InScNaKO4 [R3m]
functional: r2SCAN
D_calc: 4.56 g/cm3
energy relative to competing phases: 13 meV atom⁻¹
cohesive energy: 4.92 eV/atom

GaRbP2 [P2_1]
functional: r2SCAN
net magnetic moment μ: 0.00 μB/atom

TaHg4Bi2O4F4 [P-1]
functional: r²SCAN+rVV10
shear modulus: 18 GPa
modulus of elasticity in tension: 49 GPa

Ti2Mg2KrF14 [P-1]
functional: HSE06
position of the strongest Raman peak (HSE06): 526 cm-1
HSE06 Raman efficiency of the most intense line above 50 cm⁻¹: 76.6 10⁻⁹ per cm and steradian
sum of HSE06 scattering efficiencies of all Raman peaks above 50 cm⁻¹ excluding longitudinal optical phonons: 190.0 10⁻⁹ per cm and steradian
HSE06 area fraction of the strongest peak in the Raman spectrum: 40 %
ω_max(Γ) in HSE06 without LO-TO splitting: 727 cm-1

MgBa3Te2S3 [P6_3/m]
functional: r²SCAN+rVV10
D_calc: 4.82 g/cm3
energy relative to competing phases: 26 meV atom⁻¹
cohesive energy: 4.44 eV/atom

Ba3Ag8 [P-6m2]
functional: r²SCAN, from the optical spectrum
Drude plasma frequency: 3.77 eV

N2O2B3F11 [C2]
functional: BSE on r²SCAN
X-ray linear dichroism (XLD) at the oxygen K edge: 12.77 Mb
BSE core-exciton binding energy of the first O K-edge peak: 8.0 eV

SnTi2Al2Si2O13 [P312], temperature: 300, mass of: Sn, mass: 47.9
functional: Boltzmann equation in r²SCAN, with Sn's mass set to 47.9
wave-like tunneling fraction of the lattice thermal conductivity at 300 K from the Boltzmann transport equation in r2SCAN with the mass of one element altered: 3.00 %
r2SCAN BTE 4ph share of heat-carrying phonon scattering at T = 300 K with mass substitution on one element: 3.0 %
κ-weighted median phonon MFP at 300 K with mass substitution on one element (Boltzmann transport, r2SCAN meta-GGA): 114.1 nm
r2SCAN phonon thermal conductivity in the a direction at 300 K from Boltzmann transport theory with one element's mass artificially altered: 18.02 W/mK
b-direction κ_ph at 300 K from the Peierls–Boltzmann equation at the r²SCAN level, with one element assigned a different atomic mass: 18.02 W/mK
r²SCAN Boltzmann transport lattice thermal conductivity κ_lat along c at 300 K with an artificial mass for one element: 11.85 W/mK

Be2Hf3C4 [R-3m]
functional: r2SCAN
volume per atom: 10.7 Å³ per atom

GeSiO4 [Cmmm], temperature: 300, grain: 20
functional: r2SCAN
largest eigenvalue of κ_lat (r2SCAN, phonon BTE, T = 300 K): 70.01 W/mK
Tr(κ_L)/3 of the isotopically pure material at 300 K (BTE, r2SCAN functional): 56.54 W/mK
fractional four-phonon contribution to the inverse lifetime of heat-carrying phonons at 300 K from Boltzmann transport theory at the r2SCAN level: 2.0 %
Λ_50 at 300 K (phonon BTE, r2SCAN): 65.8 nm
r2SCAN-BTE κ_l ∥ a at 300 K: 42.76 W/mK
phonon thermal conductivity along b at 300 K from r²SCAN Boltzmann transport calculations: 49.19 W/mK

VOF [P2_1/m]
functional: r²SCAN+U+rVV10
shear modulus: 87 GPa
modulus of elasticity in tension: 223 GPa

In3AsSe [R3m]
functional: r2SCAN
incompressibility: 50 GPa

CdI2-type SiS2
functional: HSE06
computed minimum direct band gap: 2.86 eV

BeHf2GeTe [P-6m2], element: Ge
functional: r²SCAN+rVV10, harmonic
lowest Γ-point optical phonon frequency (r2SCAN, negative if imaginary): 126 cm-1
r2SCAN frequency of the highest-lying Γ phonon before the LO-TO correction: 636 cm-1
lowest cell-doubling phonon frequency (r2SCAN, negative if imaginary): 54 cm-1
r2SCAN imaginary soft-mode frequency (most negative value, 0 if none): 0 cm-1
max. phonon freq. (r2SCAN): 673 cm-1
r²SCAN mean phonon frequency: 228 cm-1

LaSr3O4 [P4/nmm]
functional: r2SCAN
computed VBM–CBM gap: 0.00 eV

WB3(10-11) [P-3m1]
functional: r2SCAN
workfunction: 4.67 eV